First-principles data

With LDA, we obtain for CuO2Ti (R3m) (remark: doubtful: it includes the strain energy of another functional's geometry) a heat of formation of -2.0 eV/atom.
Calculations on tetragonal AuBr3Cs perovskite with PET-OMat-S (machine-learned potential) yield an atomic volume of 37 Å³/atom.
Calculations on ordered Hf0.5Zr0.5O2 (P4/mmm) with PBE (remark: doubtful: it includes the strain energy of another functional's geometry) yield a heat of formation of -3.5 eV/atom.
With PBE, we obtain for ordered Sn0.1Si0.4Ge0.5 (R3m) (+0.8% strain applied along the [0001] axis) a mean density of states in a window of roughly ±0.2 eV centred on E_F of 0.071 states/eV per atom.
Calculations on BaB2VO6 (R-3) with PBE+U yield a heat of formation of -2.9 eV/atom.
Calculations on EuPbS2 (R-3m) ((0001) in-plane biaxial strain of -4.5%) with SevenNet-l3i5 (machine-learned potential) yield an atomic volume of 25 Å³/atom.
With PBE, we obtain for LiAgP2S6 (C2) (remark: doubtful) a harmonic mean of the directional hole effective masses of 1.013 m_e.
Calculations on N2NbTi (P4/mmm) ((110) in-plane biaxial strain of +0.8%) with r2SCAN (remark: doubtful) yield a mean Fermi speed of 7.500 10⁵ m/s.
With SevenNet-0 (machine-learned potential), we obtain for K2NbO6Ta (Fm-3m) a Θ_D (elastic) of 608.0 K.
With rev-vdW-DF2, we obtain for WMoS3Se (P3m1) (remark: doubtful) an effective mass of electrons of 0.68 m_e.
Calculations on Al3InSe8Zn2 (C2) with PBEsol (remark: doubtful) yield a harmonic mean of the directional hole effective masses of 0.335 m_e.
With PBE, we obtain for HfSiTi (P63/mmc) (remark: without LO-TO splitting) a top zone-centre optical mode of 335 cm^-1.